Mg<sub>2</sub>Ge<sub>2</sub>N<sub>3</sub>Cl<sub>3</sub> [R3, No. 146], +2.4% biaxial strain in the (10-10) plane | SevenNet-0 (machine-learned potential) | V/N: 16.1 Å³ per atom